Calculated properties

Within r²SCAN+rVV10, polar o-HfO2 co-doped on the cation sublattice with Si (3.12%) and Ce (3.12%) (zero external stress, single Hf30SiCeO64 SQS cell, lowest-lying free (unconstrained) switching path found, 32-f.u. cell) (remark: not checked against measurements; the saddle is unconfirmed) is found to have a ΔEsw (switching barrier) of 25.8 meV per formula unit.
polar orthorhombic (Pca21) Hf0.5Zr0.5O2 with Be on 3.12% of the cation sites and compensating vacancies on 1.56% of the O sites ((111) film at -2% biaxial strain, one quasi-random Zr16Hf15BeO63 cell, lowest unconstrained path found for polarization reversal in 32 formula units) was studied in r2SCAN meta-GGA (remark: not checked against measurements), where its ΔEsw (switching barrier) equals 20.1 meV per formula unit.
polar Pca2₁ ZrO2 containing Er on 6.25% of cation sites together with compensating O-site vacancies on 1.56% of O sites ((111) film, +2% biaxial strain, Zr30Er2O63 SQS cell, homogeneous polarization switching via Pbcm with O crossing the cation planes) was studied in DFT (PBEsol) (remark: not checked against measurements), where its ΔEsw (switching barrier) equals 150.0 meV per formula unit, its ΔE(reversed − initial), same dopant site occupancy equals -3.0 meV per formula unit and its spontaneous polarization Ps (half the switched charge along c) equals 70.2 μC/cm2.
Within DFT (PBEsol), polar o-Hf0.5Zr0.5O2 co-doped on the cation sublattice with Ca (3.12%) and W (3.12%) (σ = 0, one Hf15Zr15CaWO64 SQS supercell, coherent polarization reversal with polar/spacer layer exchange) (remark: not checked against measurements) is found to have a ΔEsw (switching barrier) of 49.2 meV per formula unit, a ΔE(reversed − initial), same dopant site occupancy of 0.2 meV per formula unit and a spontaneous polarization Ps (half the switched charge along c) of 53.4 μC/cm2.
Within r²SCAN+rVV10, vacancy-compensated ZrO2:Al (space group Pca21, 12.5 at.% Al on a cation basis, 3.12% of O sites empty, dopants filling neighboring cation planes ⊥ c in turn) (stress-free conditions, Zr28Al4O62 computational cell, 32 formula units reversing polarization by the lowest-barrier unconstrained path located) (remark: not checked against measurements; the polar phase is strongly distorted) is found to have a ΔEsw (switching barrier) of 62.9 meV per formula unit.
polar orthorhombic (Pca21) Hf0.5Zr0.5O2 with Sr on 3.12% of the cation sites and compensating vacancies on 1.56% of the O sites ((001) film at -2% biaxial strain, one quasi-random Zr16Hf15SrO63 cell, uniform polarization reversal with the polar and spacer layers swapping roles) was studied in r2SCAN meta-GGA (remark: not checked against measurements), where its ΔEsw (switching barrier) equals 64.8 meV per formula unit, its ΔE(reversed − initial), same dopant site occupancy equals 26.3 meV per formula unit and its spontaneous polarization Ps (half the switched charge along c) equals 53.7 μC/cm2.
polar Pca2₁ HfO2 containing Lu on 6.25% of cation sites together with compensating O-site vacancies on 1.56% of O sites ((111) film, biaxial strain ε = -2%, one Hf30Lu2O63 quasirandom cell, lowest-lying unconstrained +P to −P path found, 32 f.u.) was studied in DFT-LDA (remark: not checked against measurements), where its ΔEsw (switching barrier) equals 39.0 meV per formula unit.
Within r2SCAN meta-GGA, wurtzite ZnO with Al on 4.17% of the cation sites and compensating vacancies on 2.08% of the cation sites (stress-free, one quasi-random Zn45Al2O48 cell, uniform polarization reversal through the layered hexagonal structure) (remark: not checked against measurements) is found to have a ΔEsw (switching barrier) of 105.0 meV per formula unit and a ΔE(reversed − initial), same dopant site occupancy of 0.2 meV per formula unit.
polar orthorhombic (Pca21) ZrO2 with Zn on 3.12% of the cation sites and compensating vacancies on 1.56% of the O sites ((001) film at +2% biaxial strain, one quasi-random Zr31ZnO63 cell, uniform polarization reversal with oxygen crossing the cation planes, through Pbcm) was studied in HSE06 on r²SCAN+rVV10 geometries (remark: not checked against measurements), where its ΔEsw (switching barrier) equals 173.5 meV per formula unit.
wurtzite-structure Al0.75Sc0.25N with 6.25% anion-site occupancy by oxygen and 2.08% charge-compensating metal-site vacancies (Al35Sc12N45O3 SQS (one configuration), (0001) film strained biaxially by +3%, homogeneous +P to -P or reverse switching through the layered hexagonal structure) was studied in DFT-LDA (remark: not checked against measurements), where its ΔEsw (switching barrier) equals 68.0 meV per formula unit and its ΔE(reversed − initial), same dopant site occupancy equals 7.0 meV per formula unit.
polar Pca2₁ ZrO2 containing La on 6.25% of cation sites together with compensating O-site vacancies on 1.56% of O sites ((111) film, biaxial strain ε = 0%, one Zr30La2O63 quasirandom cell, lowest-lying unconstrained +P to −P path found, 32 f.u.) was studied in r²SCAN+rVV10 (remark: not checked against measurements), where its ΔEsw (switching barrier) equals 29.5 meV per formula unit.
wz-GaN:Li,Si with 12.5% Li and 25% Si as percentages of all cation sites (zero external stress, single Ga30Si12Li6N48 SQS cell, lowest-lying free (unconstrained) switching path found, 48-f.u. cell) was studied in r²SCAN+rVV10 (remark: not checked against measurements), where its ΔEsw (switching barrier) equals 100.1 meV per formula unit.
Within r2SCAN meta-GGA, Hf0.5Zr0.5O2 in the polar orthorhombic Pca2_1 phase ((011)-oriented film at 0% epitaxial strain, biaxial, one Hf16Zr16O64 special quasirandom structure, uniform switching in which polar layers become spacers and vice versa) (remark: not checked against measurements) is found to have a ΔEsw (switching barrier) of 62.3 meV per formula unit and a spontaneous polarization Ps (half the switched charge along c) of 51.9 μC/cm2.
polar o-HfO2 co-doped on the cation sublattice with Mg (3.12%) and Nb (6.25%) (σ = 0, one Hf29Nb2MgO64 SQS supercell, coherent polarization reversal with polar/spacer layer exchange) was studied in r²SCAN+rVV10 (remark: not checked against measurements; another path to the same state is lower), where its ΔEsw (switching barrier) equals 79.6 meV per formula unit.
Within DFT-LDA, w-Zn0.67Mg0.33O with 4.17% Ge and 4.17% compensating vacancies on the cation sublattice (zero stress, one Zn28Mg16Ge2O48 SQS supercell, coherent switching path through the planar layered-hexagonal structure) (remark: not checked against measurements) is found to have a ΔEsw (switching barrier) of 24.4 meV per formula unit, a ΔE(reversed − initial), same dopant site occupancy of -2.6 meV per formula unit and a spontaneous polarization Ps (half the switched charge along c) of 81.2 μC/cm2.
Within r²SCAN+rVV10, polar o-Hf0.5Zr0.5O2 co-doped on the cation sublattice with Y (6.25%) and Ta (6.25%) (uniform switching through the tetragonal structure, (001) film, ε_biax = -2%, one quasirandom Hf14Zr14Y2Ta2O64 cell) (remark: not checked against measurements) is found to have a ΔEsw (switching barrier) of 53.4 meV per formula unit, a ΔE(reversed − initial), same dopant site occupancy of -4.6 meV per formula unit and a spontaneous polarization Ps (half the switched charge along c) of 59.3 μC/cm2.
polar Pca2₁ ZrO2 containing Pr on 6.25% of cation sites together with compensating O-site vacancies on 1.56% of O sites (zero external stress, single Zr30Pr2O63 SQS cell, concerted ferroelectric switching via tetragonal geometry) was studied in DFT-LDA (remark: not checked against measurements), where its ΔEsw (switching barrier) equals 37.1 meV per formula unit, its ΔE(reversed − initial), same dopant site occupancy equals 29.3 meV per formula unit and its spontaneous polarization Ps (half the switched charge along c) equals 47.8 μC/cm2.
Within DFT (PBEsol), wz-AlN:Mg,W with 6.25% Mg and 2.08% W as percentages of all cation sites (zero stress, one Al44Mg3WN48 SQS supercell, coherent switching path through the planar layered-hexagonal structure) (remark: not checked against measurements) is found to have a ΔEsw (switching barrier) of 149.5 meV per formula unit, a ΔE(reversed − initial), same dopant site occupancy of -5.0 meV per formula unit and a spontaneous polarization Ps (half the switched charge along c) of 130.6 μC/cm2.
Within r²SCAN+rVV10, polar o-Hf0.5Zr0.5O2 co-doped on the cation sublattice with Ba (6.25%) and Ta (12.5%) (cell relaxed to zero stress, single Hf13Zr13Ta4Ba2O64 SQS, all units switched together through Pbcm, oxygen penetrating the cation planes) (remark: not checked against measurements) is found to have a ΔEsw (switching barrier) of 88.6 meV per formula unit, a ΔE(reversed − initial), same dopant site occupancy of 2.2 meV per formula unit and a spontaneous polarization Ps (half the switched charge along c) of 63.7 μC/cm2.